Simulation summary

| formula | symmetry | case | method | result |
|---|---|---|---|---|
| H6 Mn1 Na3 | No. 148 | -3.6% biaxial strain in the (11-20) plane, other dimensions held | PBEsol | lowest optical phonon frequency at Γ (imaginary shown as negative) -78.70 cm-1 |
| As1 Ge2 P2 Sb1 Zn2 | No. 1 | +2.4% biaxial strain in the (001) plane | DD-RSH-CAM+SOC | calculated E_gap 0.88 eV |
| Lu2B | Fm-3m | - | SevenNet-l3i5 (machine-learned potential) | formation energy from the elements -0.05 eV atom⁻¹ |
| Ag1 F6 Rb1 Ti1 | No. 149 | on the lattice of KAgTiF6 | PBEsol | calculated direct gap E_g,dir 2.535 eV |
| Pt1 Rh2 Ru1 | No. 119 | - | r²SCAN | DOS within ~0.2 eV of E_F 1.169 states/eV per atom; mean Fermi velocity ⟨v_F⟩ 4.613 10⁵ m/s |
| Cl6 Cu1 Na2 Rh1 | No. 146 | - | HSE06 | calculated direct gap E_g,dir 2.927 eV |
| O3 Ra1 Ti1 | No. 221 | - | PBEsol | compression modulus 174 GPa |
| As1 Bi1 Ga1 In1 | No. 156 | - | r²SCAN | formation energy from the elements -0.18 eV atom⁻¹ |
| Lu2Al2GaN5 | R-3m | - | HSE06 | calculated E_gap 2.17 eV |
| Ca2 Co1 O3 | No. 164 | - | HSE06 | Voigt–Reuss–Hill shear modulus 61.57 GPa; Hill Young's modulus E_H 160.3 GPa; elastic modulus C11 212.4 GPa; elastic modulus C12 118.9 GPa; elastic modulus C13 78.70 GPa; elastic modulus C33 233.9 GPa |
| CrB-type MoB | - | +1.6% biaxial strain in the (001) plane | HLE17 | DOS within ~0.2 eV of E_F 0.518 states/eV per atom; mean Fermi velocity ⟨v_F⟩ 5.099 10⁵ m/s |
| HfPd2Cu | I4/mmm | - | PBEsol+SOC | DOS within ~0.2 eV of E_F 0.375 states/eV per atom |